DFT results

monoclinic MgHfSi₂O₇ [C2], (010)-plane biaxial strain: +2.4%, cell clamped out of plane by HSE06@PBE => computed VBM–CBM gap 6.5 eV